First-principles data

formula & space group & method & result \\
\hline
HfRh4Zn2Ge & P4/mmm & DFT (r2SCAN) & D(E$_{F}$) with spin-orbit interaction 0.21 per eV per atom \\
Hf2Ru5ZnB2 & P4/mbm & DFT (r2SCAN) & D(E$_{F}$) with spin-orbit interaction 0.70 per eV per atom; SOC-corrected cohesive energy 6.24 eV atom⁻¹ \\
SrPdBi$_{2}$ & P4/nmm, no. 129 & r2SCAN+rVV10 & D(E$_{F}$) with spin-orbit interaction 0.53 per eV per atom \\
TlAg$_{2}$GaTe$_{4}$ & I$\bar{4}$, no. 82 & r2SCAN+rVV10 & D(E$_{F}$) with spin-orbit interaction 0.008 per eV per atom \\
SrMg$_{2}$Au & Cmcm, no. 63 & DFT (r2SCAN) & D(E$_{F}$) with spin-orbit interaction 0.50 per eV per atom \\
Sr2Pt3ZnSn4 & P-4m2 & DFT (r2SCAN) & D(E$_{F}$) with spin-orbit interaction 0.40 per eV per atom \\
Ca$_{2}$CoIr$_{3}$ & R$\bar{3}$m, no. 166 & DFT (r2SCAN) & D(E$_{F}$) with spin-orbit interaction 0.84 per eV per atom; SOC-corrected cohesive energy 5.07 eV atom⁻¹ \\
Sr$_{3}$PtAg$_{3}$ & C2/m, no. 12 & DFT (r2SCAN) & D(E$_{F}$) with spin-orbit interaction 0.41 per eV per atom \\